ZnGa4P4S (space group R3m), +0.5% biaxial strain in the (11-20) plane | DFT-PBEsol | εs: 12.2
Ba2SeH2 (space group #164) | r2SCAN+D4 | εs: 9.9
La3Tl3S3TeSe2 (space group #8) | DFT-PBEsol | εs: 21.4
Sr2Hf3S8 (space group C2/m) | DFT-PBEsol | εs: 19.7
lithium niobite (space group #194), biaxially strained by -2% in the (10-10) plane | SOGGA | εs: 13.4
magnesium orthosilicate (space group #122), at p = 3 GPa | DFT-r2SCAN | εs: 8.5; vs experiment: Mg2SiO4 (forsterite, orthorhombic, Pnma) at ambient pressure: static permittivity 6.2
Na2InSbI6 (space group R3) | DFT-PBEsol (remark: doubtful) | εs: 18.8
Bi2OTe2 (space group Cmc21) | DFT-PBEsol (remark: doubtful) | εs: 68.7
titanium orthosilicate (space group #88) | r2SCAN+D3(BJ) | εs: 20.8; vs experiment: Ti0.5Si0.5O2 (alloy): static permittivity 23 (sol-gel film calcined at 600 C, 0.5 kHz to 13 MHz, approximate)
Sr6ZrO8 (space group Fm-3m) | DFT-PBEsol | εs: 15.1
lanthanum zirconium tantalum oxide LaZrTaO6 (space group #163) | r2SCAN+D3(BJ)-ATM | εs: 25.3
thallium bismuth sulfide (space group #166), at p = 2 GPa | DFT-r2SCAN (remark: doubtful) | εs: 76.8
CsRb3Sr2Ca2As4 (space group Fmm2), at 1.5 GPa | DFT-PBEsol | εs: 12.5
lithium orthoniobate (space group #121) | DFT-PBEsol | εs: 6.6; vs experiment: Li3NbO4 (phase not stated): static permittivity 15.8 (ceramic, at microwave frequency, sintered at 930 °C for 2 h)
barium thallium vanadium oxide Ba2TlVO6 (space group #87) | DFT-PBEsol | εs: 90.3
AlIn3O4 (space group Amm2) | DFT-PBEsol (remark: doubtful) | εs: 10.5
KRbMgZn2Se4 (space group #8) | DFT-PBEsol | εs: 14.5
ordered Sr0.5Ca0.5BiO3 (space group #146) | DFT-r2SCAN | εs: 21.0
barium radium selenide BaRaSe2 (space group #59), 2/2 SL | DFT-PBEsol | εs: 14.0
lithium silver lead chloride LiAgPb2Cl6 (space group #146) | DFT-r2SCAN | εs: 16.8
BaSBr (space group #71) | DFT-PBEsol | εs: 7.1
Ca6S5Se (space group #12), under uniaxial strain of -2% in the [100] direction | DFT-r2SCAN | εs: 10.8
2H-YCuO2 (space group P63/mmc), -0.8% uniaxial strain along [0001] | DFT-PBEsol | εs: 11.0
barium magnesium platinum oxide BaMgPt2O6 (space group #38) | DFT-PBEsol (remark: doubtful) | εs: 17.8
ZnScGaS3Te (space group #1) | DFT-PBEsol | εs: 12.5
lithium iridium sulfide LiIrS2 (space group #164) | DFT-PBEsol | εs: 16.4
cesium lithium aluminum chloride Cs2LiAlCl6 (space group #225), at p = 1 GPa | DFT-r2SCAN | εs: 13.8
sodium actinium yttrium telluride Na2AcYTe4 (space group #10) | DFT-PBEsol | εs: 16.0
KNaCdSnS4 (space group #82) | DFT-PBEsol | εs: 9.7
Ba2GaNbO6 (space group Fm-3m) | r2SCAN+D3(BJ) | εs: 30.5
Ba2Ag5LaSe5S (space group #8), (010) plane strained biaxially by +1%, remaining dimensions unchanged | DFT-PBEsol (remark: doubtful) | εs: 16.2
barium zirconium lead oxide Ba2ZrPbO6 (space group #87) | DFT (LDA) | εs: 28.7